{"compound": "TiPd2Zn3", "space_group": "P4mm, No. 99", "system": "neutral Zn-on-Pd antisite defect (Zn(Pd)) (next to 4 Pd, 4 Ti and 6 Zn), vs. pure elements, 24 atoms/cell", "method": "PBEsol", "defect formation enthalpy ΔHf [eV]": 1.17}
{"compound": "Hf2Zr2MoC5", "space_group": "R3m, No. 160", "system": "neutral Hf-on-Zr antisite defect (Hf(Zr)) (site 1 of 2), vs. pure elements, 30 atoms/cell", "method": "r²SCAN+SOC", "remark": "doubtful: it includes the strain energy of another functional's geometry", "defect formation enthalpy ΔHf [eV]": -0.19}